First-principles data

Calculations on ordered Zr₀.₇₅Ti₀.₂₅MoGe (Pm) with LDA (remark: doubtful: it includes the strain energy of another functional's geometry) yield an E_mix (ref. ZrMoGe and TiMoGe, both Pnma) of 9.628 meV atom⁻¹.